Computed values

Within SOGGA, HfZr<sub>3</sub>N<sub>4</sub> (Pm-3m) is found to have a computed band gap of 0.0 eV.

In<sub>2</sub>Al<sub>2</sub>P<sub>3</sub>Sb (Pmm2) (in the In<sub>2</sub>Al<sub>2</sub>P<sub>3</sub>As lattice) was studied in HSE, where its computed band gap equals 1.1 eV.

Within GGA-PBEsol, SrSnSSe (P4/mmm) (in the SrPbSSe lattice) (remark: doubtful: the gap is so narrow that the bands may be crossed or inverted) is found to have a computed band gap of 0.1 eV.

Within HSE12s, Cd<sub>3</sub>Sn<sub>3</sub>S<sub>4</sub>Se<sub>2</sub> (P3m1) (remark: doubtful: so small a gap may close between the k-points) is found to have a computed band gap of 0.0 eV.

Within vdW-DF2, GaAlSe2 (P-6m2) is found to have a computed band gap of 0.6 eV.

Ba<sub>3</sub>Mg<sub>2</sub>Cu<sub>2</sub>P<sub>4</sub> (P-3m1) was studied in evGW@r2SCAN, where its computed band gap equals 0.6 eV.

Within WC, La<sub>4</sub>Y<sub>2</sub>SnSiC<sub>2</sub> (I4/mmm) is found to have a computed band gap of 0.0 eV.

ScSbSe (P4/nmm) (uniaxially strained by +4.5% along [001], zero transverse strain) was studied in HISS+SOC, where its computed band gap equals 0.0 eV.

Within WC, B<sub>2</sub>PAs (P-4m2) (12 GPa) is found to have a computed band gap of 1.0 eV.

NiAu<sub>3</sub> (P6<sub>3</sub>/mmc) was studied in HSEsol, where its computed band gap equals 0.0 eV.

VWN (P31m) was studied in r2SCAN+rVV10, where its computed band gap equals 0.0 eV.

Within r2SCAN+D3(BJ), CFC-12 (Fdd2) (3 GPa) is found to have a computed band gap of 5.9 eV.